Simulation summary

According to r²SCAN on HSE06 geometries, a pair made of a vacant C site and a Ga atom occupying a Si lattice site in 4H-silicon carbide (4H polytype, charge 0, spin 1/2, on the hexagonal site of Si and the quasi-cubic site of C, about Cs symmetry, nucleus: C with 4 Si at 1.87 to 1.89 Å, 1.87 Å from the atom with the most spin, mean of 2 alike) (remark: in a test radical the isotropic part was over 25% off the all-electron value) has a ¹³C isotropic hyperfine parameter a_iso of 30.4 MHz and a ¹³C anisotropic hyperfine parameter b (A∥ = a + 2b) of 3.50 MHz.
At the PBEsol on HSE06 geometries level, a pair made of O on a lattice site and Ge on a lattice site in diamond (carbon) (charge +1, spin 1/2, about Cs symmetry, nucleus: C with 3 C at 1.48 to 1.50 Å, with the most spin) shows a ¹³C isotropic hyperfine parameter a_iso of 92.9 MHz, a ¹³C anisotropic hyperfine parameter b (A∥ = a + 2b) of 68.5 MHz and a local spin population from Voronoi analysis of 0.582 electrons.